With r2SCAN, we obtain for a (001)-oriented MoV2Ge6 surface in C222, No. 21 (13.2 Å slab) (remark: doubtful) a work function Φ of 4.43 eV.
With LDA, we obtain for a (100)-oriented Pd2Mo surface in Cmcm, No. 63 (8.2 Å slab) a work function Φ of 5.22 eV.